Simulation summary

crystal; space group; case; theory; remark; result
amorphous gallium zinc oxide with an atomic Ga:Zn ratio of 5:1; -; "Ga atom (neighbours O at 1.82, 1.84, 1.84 and 1.85 Å; nearest metal Ga at 2.80 Å; 4.08 Å from the defect) at an O vacancy (charge +1; the missing O was bonded to 3 Ga and 1 Zn; nearest metals Ga at 1.6 Å, Zn at 2.2 Å, Ga at 2.5 Å, Ga at 2.5 Å and Ga at 3.2 Å)"; LAK on r2SCAN geometries; "not checked against measurements; a learned potential made the glass; the isotropic part lacks core polarization; this form is never the stable one in HSE06"; "isotropic average Tr(A)/3 of the ⁶⁹Ga hyperfine tensor 142 MHz; smallest-magnitude principal value of the ⁶⁹Ga hyperfine tensor 137 MHz; ⁶⁹Ga HFC tensor principal value of intermediate magnitude 137 MHz; largest-magnitude principal value of the ⁶⁹Ga hyperfine tensor 151 MHz"
α-cristobalite SiO2(101) surface with 4.9 single silanol groups per nm²; -; band of the O-H stretch of OH bonded to Si (one mode per cell) at the reacting site after the step Mo(CO)6 → Mo(CO)5* + CO, A_cell = 1.6 nm²; rev-vdW-DF2; the product may have lower forms; mean length of the bonds involved in the stretch 0.970 Å
lutetium-doped ZrO2 in the polar Pca2_1 phase, Lu on 6.25% of cation sites with compensating V_O on 1.56% of O sites; -; zero stress, single Zr30Lu2O63 SQS, single domain, axis 1 ∥ long axis, axis 3 ∥ P (fluorite reference); HSE06 hybrid DFT; not checked against measurements; "d33 piezoelectric coefficient -1.2 pm/V; d31 piezoelectric coefficient -3.3 pm/V; d32 piezoelectric coefficient -2.6 pm/V; d15 piezoelectric coefficient -3.4 pm/V; d24 piezoelectric coefficient 7.5 pm/V; substrate-clamped piezoelectric response d33,f along c -2.95 pm/V"
beta-Si3N4; P63/m; Si on N's site next to a vacancy of N, on the N site with 3 Si neighbours at a mean 1.73 Å and the N site with 3 Si neighbours at a mean 1.74 Å, net spin 1 μB at charge +3 and 0 μB at charge +2; r2SCAN meta-GGA; "the pair isn't bound at some charges; one charge would lose its carrier to a band; such energies were too low in their lab check"; "photon energy of vertical emission on electron capture at charge +3, if radiative 4.73 eV; vertical hole photoionization energy of the defect in charge state +3 0.26 eV"
F at the Σ7 (321)[-111] symmetric tilt grain boundary in fcc Rh; -; substituting for Rh, 1.23 solute atoms per nm²; PBEsol + Landauer transport; "the same calculation in r2SCAN missed its lab check on pure metals' clean boundaries; may not be converged"; "RA_doped − RA_clean 0.021 fΩ m²; RA 0.528 fΩ m²; mean probability of electron backscattering at the interface 54.8 %; Landauer G/A 1.038 ×10¹⁵ S/m²"
H/Si(110) surface, H-covered everywhere but the reaction site; -; reaction AsH2C(CH3)3(g) → AsHC(CH3)3* + H* (dissociative adsorption) at two bonded surface atoms (bare Si and bare Si), lateral cell area of 1.25 nm²; RPBE//r2SCAN+rVV10; r2SCAN+rVV10 missed its lab check on barriers; "activation barrier relative to the adsorbed state 0.42 eV; transition state energy with respect to the isolated reactants 0.18 eV; ΔE‡_rev 1.52 eV"
gas-phase dissociative ionization e⁻ + Si(nPr)F3 → SiF3⁺ + nPr + 2 e⁻; -; -; r2SCAN-D4//ωB97X-D3(BJ); not checked against measurements; thermodynamic threshold energy at 0 K 13.11 eV
clean Ru(0001) surface; -; "reaction Ru(EtCp)2 → C14H17Ru* + H* (by C-H scission; Ru(EtCp)2 = bis(ethylcyclopentadienyl)ruthenium) at a full inhibitor layer of ethanol (bound by EtOH → C2H5O* + ½ H2; 5.7 per nm²), at a gas pressure of 10 Pa, in a 1.57 nm² simulation cell"; transition-state theory on rev-vdW-DF2//r2SCAN+rVV10; "not checked against measurements; assumes that the H is carried off; the inhibitors move aside, over an unknown barrier; with estimated vibrations"; "log10 of the net rate per site in s⁻¹ at 150 °C, ignoring competing reactions -11.1; log10 of the net rate per site in s⁻¹ at 250 °C, ignoring competing reactions -9.3; log10 of the net rate per site in s⁻¹ at 350 °C, ignoring competing reactions -8.0"
amorphous In-Ga-Zn oxide (In:Ga:Zn = 3:1:2); -; "O atom (bonded to 3 In and 1 Zn; 2.94 Å from the defect) at an O vacancy holding one H (charge +1; as H on metal; the missing O was bonded to 2 In, 1 Ga and 1 Zn; nearest metals Zn at 2.0 Å, In at 2.1 Å, Ga at 2.3 Å, In at 2.5 Å and Zn at 3.2 Å)"; r2SCAN meta-GGA; "such values missed their lab check; a learned potential made the glass; the sign means little, as η is near 1"; "¹⁷O C_Q 2.02 MHz; asymmetry parameter η of the electric field gradient tensor 0.93"
gas-phase reaction TiEtCl3 → TiCl3 + Et; -; -; ωB97M-V//PBE0-D3(BJ); unsure, as CCSD(T) disagrees; "bond dissociation enthalpy at 298 K 194.1 kJ mol⁻¹; Gibbs free energy of reaction at 298 K and 1 bar 141 kJ mol⁻¹; Gibbs free energy of reaction at 500 K and 1 bar 105 kJ mol⁻¹; Gibbs free energy of reaction at 700 K and 1 bar 70 kJ mol⁻¹"
gaseous Ta(NtBu)(OH); -; name: (tert-butylimido)(hydroxo)tantalum; ωB97M-V without VV10//ωB97X-D3(BJ); spin-contaminated; dipole moment 1.32 D
oxygen interstitial defect in amorphous In-Ga-Zn oxide of metal composition In:Ga:Zn = 1:3:2; -; at a site where it rests at charge 0 as a peroxide ion, with O bonded to Ga at 1.87 Å, Zn at 2.07 Å, and O bonded to In at 2.19 Å, In at 2.25 Å, Fermi level at the conduction band minimum, against ½O2; DD-PBE0; "a learned potential made the glass; not checked against measurements, and a related check on crystals missed; one site in one model"; "formation energy in charge state 0 1.00 eV; formation energy in charge state -2 -2.45 eV"
aqueous Si–Si bond cleavage in SiH(SiH3)2-SiH3 (a cluster model of silicon) by H2O with the assistance of NH3; -; associative pathway, 3 additional explicit waters, etchant concentration 1 mol/L; ωB97M-V/SMD//B3LYP-D4; this method missed its lab check; product-complex free energy at 25 °C, referenced to the free reactants -28.3 kJ mol⁻¹
substitutional Al on the Te site in freestanding 2H-MoTe2 monolayer; -; -; rev-vdW-DF2; "a lower bound, as the guest's own compounds aren't counted; not checked against measurements"; "formation energy of the neutral defect under Mo-rich conditions, with μ_Al referenced to fcc Al 1.85 eV; formation energy of the neutral defect under Te-rich conditions, with μ_Al referenced to fcc Al 2.12 eV"
GaAs; -; vacant gallium site (Va_Ga), spin state with total moment 2 μB for defect charge -1 and 1 μB for defect charge -2; DD-r2SCAN; "from an extrapolated curve; such barriers missed their lab check, and real ones can be far lower"; "height of the crossing point above the initial-state minimum in the configuration coordinate diagram, electron capture at q = -1 0.50 eV; electron capture barrier from Marcus theory (initial charge state -1) 0.80 eV; classical barrier to hole trapping by the defect in charge state -2, from configuration-coordinate curves 0.44 eV; Marcus activation energy for hole capture by the defect in charge state -2 0.25 eV"
aqueous acid attack by H3O⁺ on cluster-modeled low-k organosilicate (Si(CH3)(OH)2-OSiH3) with hydrolytic Si-O bond rupture; -; associative pathway, 3 additional explicit waters, etchant concentration 1 mol/L; ωB97M-V/C-PCM//B3LYP-D4; "this method missed its lab check; probably too high, as the hydronium must stay beside the bond"; "G(reactant complex) − G(separated reactants) at 25 °C 30.5 kJ mol⁻¹; ΔG_TS1 vs. isolated reactants (Si–O bond making plus 2 H transfers, T = 25 °C) 86.5 kJ mol⁻¹; Gibbs free energy change for forming the intermediate adduct from the separated reactants at 25 °C 84.9 kJ mol⁻¹; free-energy change from the separated reactants to the second transition state (Si–O bond scission accompanied by hydrogen transfer) at 25 °C 86.9 kJ mol⁻¹; product-complex free energy at 25 °C, referenced to the free reactants 41.8 kJ mol⁻¹"